Calculated properties

When isolated Mo atom on substrate-free 1H-MoS2 single layer with two side-by-side through-thickness S divacancies is calculated with HSE06+rVV10 on r²SCAN+rVV10 geometries (remark: not checked against measurements; leaving the opening costs more), the barrier to pass through the sheet from its deepest site is 1.54 eV.
When an O atom (bonded to 3 In and 1 Zn at 2.04 to 2.45 Å) in In-Zn-O in the amorphous phase (In:Zn at. ratio 5:1) (defect-free, melt-quenched sample 4) is calculated with r²SCAN with semicore states (remark: such values missed their lab check; a learned potential made the glass), the quadrupole coupling C_Q of ¹⁷O is 4.33 MHz.